Calculated properties

We ran SevenNet-0 (machine-learned potential) on CuCdAlS3 [Cm] (remark: without LO-TO splitting) and found that its highest zone-center phonon frequency is 432 cm-1.

We ran HSE06 on HfPt2Ga [P63/mmc] (fixed TiPt2Ga cell) (remark: without LO-TO splitting) and found that its highest zone-center phonon frequency is 254 cm-1.

We ran r2SCAN on AgZn3InS5 [P1] (at p = 4 GPa) (remark: without LO-TO splitting) and found that its highest zone-center phonon frequency is 369 cm-1.

When BaPtIn3 [I4mm] is calculated with SevenNet-l3i5 (machine-learned potential) (remark: without LO-TO splitting), the highest zone-center phonon frequency is 135 cm-1.

We ran PBEsol on HfSnGe2O8 [P2/m] (remark: without LO-TO splitting) and found that its highest zone-center phonon frequency is 792 cm-1.

When KCuH2 [I-42d] is calculated with PET-MAD-S 1.6+D3(BJ) (machine-learned potential) (remark: without LO-TO splitting), the highest zone-center phonon frequency is 1705 cm-1.

We ran rVV10 on VMoSe3Te [P3m1] (fixed TaMoSe3Te cell) (remark: without LO-TO splitting) and found that its highest zone-center phonon frequency is 304 cm-1.

We ran SevenNet-0 (machine-learned potential) on Pb3Sn2S3Se2 [R3m] (at 2 GPa) (remark: without LO-TO splitting) and found that its highest zone-center phonon frequency is 224 cm-1.

We ran SevenNet-l3i5 (machine-learned potential) on SrMn2Sb2 [P-3m1] (-2% biaxial strain in the (0001) plane) (remark: not the ground state; without LO-TO splitting) and found that its highest zone-center phonon frequency is 138 cm-1.

We ran r2SCAN on Ba2GaTaO6 [Fm-3m] (remark: without LO-TO splitting) and found that its highest zone-center phonon frequency is 794 cm-1.

When ordered AlP0.75Sb0.25 [R3m] (uniaxially strained by +1.2% along [0001]) is calculated with r2SCAN (remark: without LO-TO splitting), the highest zone-center phonon frequency is 452 cm-1.

We ran r2SCAN on SnSi2 [I-4m2] (at p = 4 GPa) (remark: without LO-TO splitting) and found that its highest zone-center phonon frequency is 467 cm-1.

We ran MACE-MPA-0 (machine-learned potential) on MoPtO4 [I41md] (on the lattice of MnPtO4) (remark: without LO-TO splitting) and found that its highest zone-center phonon frequency is 681 cm-1.

When ZnCN2 (zinc cyanamide) [I-42d] (at p = 6 GPa) is calculated with HSE06 (remark: without LO-TO splitting), the highest zone-center phonon frequency is 2180 cm-1.

When Li5H4F [C2/m] is calculated with PBEsol (remark: without LO-TO splitting), the highest zone-center phonon frequency is 1051 cm-1.

When In3BPSb3 [R3m] is calculated with PET-OMat-S (machine-learned potential) (remark: without LO-TO splitting), the highest zone-center phonon frequency is 510 cm-1.

We ran r2SCAN on Ga5N2As2Sb [R3m] ((0001) plane strained biaxially by +2%, remaining dimensions unchanged) (remark: without LO-TO splitting) and found that its highest zone-center phonon frequency is 622 cm-1.

When Na3TeF [Pm-3m] ((001) plane strained biaxially by -0.8%) is calculated with HSE06 (remark: without LO-TO splitting), the highest zone-center phonon frequency is 247 cm-1.

We ran PET-OMAD-S (machine-learned potential) on Pb7Sn3 [C2/m] ((001) plane strained biaxially by +2%) (remark: without LO-TO splitting) and found that its highest zone-center phonon frequency is 76 cm-1.

When ordered Mg0.5Zn0.5Te [I-42d] ((110) plane strained biaxially by -0.5%) is calculated with HSEsol+SOC (remark: without LO-TO splitting), the highest zone-center phonon frequency is 264 cm-1.

We ran HSE06 on MgNi [P4/mmm] (remark: without LO-TO splitting) and found that its highest zone-center phonon frequency is 280 cm-1.

We ran PET-OMAD-S (machine-learned potential) on RuCuAl2 [Fm-3m] (remark: without LO-TO splitting) and found that its highest zone-center phonon frequency is 320 cm-1.

When Hf2Co3Al [Cmmm] is calculated with PET-OMat-S (machine-learned potential) (remark: without LO-TO splitting), the highest zone-center phonon frequency is 296 cm-1.

When Ba2N2F [C2/c] is calculated with r2SCAN (remark: without LO-TO splitting), the highest zone-center phonon frequency is 1315 cm-1.

When ordered Ga0.25Al0.75N [P-4m2] ((100) plane strained biaxially by +2%) is calculated with r2SCAN (remark: without LO-TO splitting), the highest zone-center phonon frequency is 816 cm-1.

We ran MACE-MPA-0 (machine-learned potential) on YTiAl [P4/nmm] (remark: without LO-TO splitting) and found that its highest zone-center phonon frequency is 249 cm-1.

When NiAgZn5 [P4/mmm] is calculated with MACE-MPA-0 (machine-learned potential) (remark: without LO-TO splitting), the highest zone-center phonon frequency is 220 cm-1.

We ran r2SCAN+D3(BJ) on Be2F3I [Cm] (remark: without LO-TO splitting) and found that its highest zone-center phonon frequency is 1037 cm-1.

When wurtzite-stannite CdCu2SiS4 (fixed MnCu2SiS4 cell) is calculated with SevenNet-l3i5 (machine-learned potential) (remark: without LO-TO splitting), the highest zone-center phonon frequency is 512 cm-1.

When ScMnRhPt [F-43m] is calculated with HISS (remark: without LO-TO splitting), the highest zone-center phonon frequency is 259 cm-1.

When BaNiSn3 [I4mm] is calculated with PBEsol (remark: without LO-TO splitting), the highest zone-center phonon frequency is 206 cm-1.

When Ag2HgGeSe3Te [Cm] is calculated with PET-OMAD-S+D3(BJ) (machine-learned potential) (remark: without LO-TO splitting), the highest zone-center phonon frequency is 274 cm-1.